Calculated properties

## BaBi5 in Immm, (100) surface, 5.1 Å film
hybrid DFT (HSE06) results
workfunction: 3.75 eV

## Ba1 In1 Rh2(112̄0) in R3̄m, 4.6 Å film
vdW-DF-C09 results
remark: doubtful: it includes the strain energy of another functional's geometry
E_surf: 1.22 J/m²

## YCu2O4 in I41/a
hybrid DFT (HSE06) results
largest single-site spin moment (m_max): 0.642 μ_B

## Al4 Ni1 Pt1 Ru2(112̄0) in R3̄m, 8.4 Å film
r2SCAN+rVV10 results
remark: doubtful
density of states within about 0.2 eV of the Fermi energy: 0.437 states/eV per atom

## CdSnSeTe in R3m, sheet, 4 layers
r2SCAN+rVV10 results
density of states within about 0.2 eV of the Fermi energy: 0.112 states/eV per atom

## Au6 Mg1 Pt1 in C2/m, neutral vacancy on the magnesium sublattice (V_Mg), 32-atom cell, from the pure elements
AM05 results
remark: doubtful: it includes the strain energy of another functional's geometry
defect formation enthalpy ΔH_f: 3.29 eV

## Ag2 Cl6 Te1 in R3̄, two-dimensional (2D) nanosheet, 2 layers
rev-vdW-DF2 results
nearest-neighbor distance averaged over all atoms: 2.545 angstrom
vertical distance between the top and bottom atoms: 8.862 angstrom
mean interlayer distance: 5.571 angstrom

## Chevrel-phase Mo₆AgSe₈, neutral silver-on-selenium antisite defect (Ag_Se) (next to 1 Ag and 3 Mo), 30-atom cell
hybrid DFT (HSE06) results
density of states within about 0.4 eV of the Fermi energy: 0.422 states/eV per atom

## Al1 Ga5 N3 Sb3 in Cm
DFT (PBEsol) results
G_VRH: 45.42 GPa
VRH Young's modulus: 116.9 GPa
Voigt-Reuss-Hill Poisson ratio ν_VRH: 0.287
polycrystalline longitudinal sound velocity: 5.053 km s⁻¹
polycrystalline shear wave velocity: 2.764 km s⁻¹
elastic Debye temperature θ_D: 348.7 K

## Cl5 Cs2 Tl1(1 0 0) in I4mm, 15.4 Å film
DFT-LDA results
electron affinity (EA): 4.74 eV

## YPtNi in P-62m
DFT (r2SCAN) results
unit-cell edge length a: 6.833 angstrom
unit cell dimension c: 3.880 angstrom
crystal density: 10.88 g/cm^3
nearest-neighbor distance averaged over all atoms: 2.629 angstrom
minimum distance between any two atoms: 2.567 angstrom

## Ba1 Cu1 Ga2 in Cmcm
HSE12s results
calculated energy band gap: 0.00 eV

## Co2 Ir1(112̄0) in P6̄m2, 6.5 Å film
hybrid DFT (HSE06) results
remark: not the ground state
density of states within about 0.2 eV of the Fermi energy: 0.248 states/eV per atom

## Ag1 C2 N3 in Pnma, substitutional molybdenum on the silver site (Mo_Ag), 1 in 8
vdW-DF-C09 results
calculated occupied-unoccupied gap: 0.687 eV

## GaSe, neutral Se-on-Ga antisite in a sheet, 36-atom cell
hybrid DFT (HSE06) results
remark: doubtful
ionisation energy: 5.85 eV

## Ag2 Cu1 Ni4 in Cmcm
EAM (force field) results
polycrystalline shear wave velocity: 1.980 km s⁻¹
elastic Debye temperature θ_D: 280.5 K

## Au1 Sn1(1 0 0) in Pnma, 8.7 Å film
DFT (r2SCAN) results
remark: doubtful
density of states within about 0.2 eV of the Fermi energy: 0.402 states/eV per atom

## CaPdMnGe2 in I-4m2, (100) surface, 6.2 Å film
hybrid DFT (HSE06) results
calculated energy band gap: 0.00 eV

## RbO2I in Cmcm
hybrid DFT (HSE06) results
unit-cell edge length a: 6.549 angstrom
lattice constant b: 6.558 angstrom
unit cell dimension c: 8.318 angstrom
crystal density: 4.543 g/cm^3
nearest-neighbor distance averaged over all atoms: 2.154 angstrom
average nearest-neighbor distance around I (CN = 2): 1.863 angstrom

## Bi1 S6 Sb2 Sc1 in Cm
GW (G0W0@HSE06) results
calculated energy band gap: 1.49 eV

## Ag6 In1 Sb1 in P6̄m2, substitutional copper on the silver site (Cu_Ag) (site 1 of 2), 1 in 18
SOGGA results
remark: doubtful
ΔE_sub: 0.31 eV

## Bi2 Hg1 Sn1(1 1 0) in Fm3̄m, 13.5 Å film
DFT-LDA results
remark: doubtful
density of states within about 0.2 eV of the Fermi energy: 0.450 states/eV per atom

## Cd1 Sb2 in P3̄m1
DFT (PBEsol) results
density of states within about 0.4 eV of the Fermi energy: 0.449 states/eV per atom

## Hg1 Mg1 S1 Te3 Zn2 in Amm2
AM05 results
remark: doubtful: it includes the strain energy of another functional's geometry
ΔE_mix vs. Amm2 MgZn₃STe₃ and Amm2 MgHg₃STe₃: -12.07 meV atom⁻¹

## Ag7 Rh1 in Fm3̄m
hybrid DFT (HSE06) results
Voigt-Reuss-Hill Poisson ratio ν_VRH: 0.361

## Ga2 La1 Ni4 Zr1 in P6̄m2
DFT (r2SCAN) results
density of states within about 0.4 eV of the Fermi energy: 0.658 states/eV per atom

## AlB2-type ScB2 in P6/mmm, Mn substituting for Sc, 1 in 8
MACE-MPA-0 (machine-learned potential) results
ΔE_sub: 1.62 eV

## Mg8 Si1 Sn3, thin (111)-oriented layer, about 12 Å thick, with Hg for the outermost Mg
HISS+SOC results
remark: doubtful: so small a gap may close between the k-points
calculated energy band gap: 0.07 eV

## Al5 Hf1 Rh6 in Cmmm
r2SCAN+SOC results
density of states within about 0.4 eV of the Fermi energy: 0.386 states/eV per atom

## inverse trirutile Cr₂TeO₆(0 0 1), 18.3 Å film
DFT (r2SCAN) results
ionisation energy: 7.33 eV

## Ag2In5 in I4/mmm, Al substituting for In (site 2 of 3), 1 in 25
hybrid DFT (HSE06) results
ΔE_sub: 0.31 eV

## Ag1 Ga10 La2 in C2/m
DFT (r2SCAN) results
density of states within about 0.4 eV of the Fermi energy: 0.276 states/eV per atom